Computed values

glassy InGaZnO4, O atom (neighbours Ga at 1.83 Å (which has 4 O), Zn at 2.06 Å (5 O), In at 2.12 Å (5 O), Zn at 2.14 Å (5 O)), pristine, quenched model 5, 1 eV broadening, energies calibrated against the measured ZnO peak | r2SCAN with a full core hole (remark: not checked against measurements; a learned potential made the glass) | oxygen K-edge photoabsorption cross section at peak 1 of 2 1.37 Mb | X-ray absorption cross-section σ at the 2nd of 2 O K-edge peaks 0.41 Mb